Computed values

Y3In2GaN6 [P4mm] by PET-OMAD-S (machine-learned potential) → frequency of the lowest Γ-point optical mode (negative values denote imaginary frequencies) -222.9 cm^-1
ordered CuCl0.5I0.5 [R-3m, rhombohedral] by GFN1-xTB (tight binding) → frequency of the lowest Γ-point optical mode (negative values denote imaginary frequencies) 86.95 cm^-1
Ce2O6Sn [P-3m1, trigonal] by MACE-MPA-0+D3(BJ) (machine-learned potential) → frequency of the lowest Γ-point optical mode (negative values denote imaginary frequencies) 100.3 cm^-1
ordered Mg0.8Zn0.2O [R-3m, rhombohedral] by rigid-ion Morse (force field) → frequency of the lowest Γ-point optical mode (negative values denote imaginary frequencies) 112.8 cm^-1
H4MgSr [Cmc21, orthorhombic], at 4 GPa by DFT (PBE) → frequency of the lowest Γ-point optical mode (negative values denote imaginary frequencies) 87.05 cm^-1, mean clamped-ion dielectric constant 4.316
Al2Cu [I4/mmm, tetragonal] by DFT (PBEsol) → frequency of the lowest Γ-point optical mode (negative values denote imaginary frequencies) 168.8 cm^-1
Sb2Te3 [R-3m, rhombohedral], +2% biaxial strain in the (0001) plane, other dimensions held by PBE+D3(BJ) → frequency of the lowest Γ-point optical mode (negative values denote imaginary frequencies) 48.80 cm^-1
Hg3PO4Br [P213] by SevenNet-0+D3(BJ) (machine-learned potential) → frequency of the lowest Γ-point optical mode (negative values denote imaginary frequencies) 16.10 cm^-1
γ-CuBr [F-43m], -1% biaxial strain in the (111) plane by DFT (PBE) → frequency of the lowest Γ-point optical mode (negative values denote imaginary frequencies) 125.0 cm^-1
Na2NbO6Ta [C2, monoclinic] by SevenNet-l3i5 (machine-learned potential) → frequency of the lowest Γ-point optical mode (negative values denote imaginary frequencies) 54.00 cm^-1
AuCuTe2 [R-3m, rhombohedral] by PET-OMat-S (machine-learned potential) → frequency of the lowest Γ-point optical mode (negative values denote imaginary frequencies) -57.24 cm^-1
hexagonal CW [P-6m2, hexagonal] by PET-MAD-S 1.6 (machine-learned potential) → frequency of the lowest Γ-point optical mode (negative values denote imaginary frequencies) 568.6 cm^-1